DFT results

At the GGA-PBE level, Pr2Co9Ge3 (C2/c, monoclinic) shows a unit-cell edge length a of 12.83 Å, a lattice constant b of 7.277 Å, a length of lattice vector c of 9.633 Å and a lattice angle β of the conventional cell of 116.2 degrees.